We ran PET-MAD-S 1.6 (machine-learned potential) on BaSrSnTe3 (space group C2) and found that its bulk modulus B_0 is 31 GPa.

When GaAlIn₂SSe₃ (space group Pm, no. 6) is calculated with PET-MAD-S 1.6+D3(BJ) (machine-learned potential), the bulk modulus B_0 is 29 GPa.

We ran rVV10 on HfSbTe₄ (space group C2/m, no. 12) and found that its bulk modulus B_0 is 32 GPa.

We ran MACE-MPA-0 (machine-learned potential) on Cr2Pd3Pt3 (space group Fmmm) and found that its bulk modulus B_0 is 202 GPa.